Crystal & System & Theory & Remark & Initial-state O 1s binding-energy shift (relative to its element's mean in the defect-free film) [eV] & Initial-state O 1s binding-energy shift (relative to the same atom without the defect) [eV] \\
\hline
a-InGaZnO$_4$ cooled at a rate of 270 × 10¹² K/s & O atom (bonded to 2 In and 1 Ga; 2.88 Å from the defect) at interstitial H (charge -1; as a hydroxyl; nearest metals Zn at 2.4 Å, Ga at 2.4 Å, Ga at 2.8 Å, Ga at 3.4 Å and Ga at 3.6 Å) & DFT (r2SCAN) & not checked against measurements; a learned potential made the glass; metals trap two of the electrons, and in HSE06 such forms are almost never as stable as charge +1; includes a lasting rearrangement of the glass; without the cell's charged background, about 0.2 eV higher per unit of positive charge; with the core hole its sign may differ & 0.03 & 0.08 \\